First-principles data

Q: What does MS2 give for cubic GaAgSc$_2$ (Fm-3m)?
A: The average electron speed at the Fermi level is 3.457 10⁵ m/s.

Q: What does r2SCAN give for tetragonal AlNi$_2$Ta (P4/mmm) (remark: doubtful)?
A: The average electron speed at the Fermi level is 4.390 10⁵ m/s.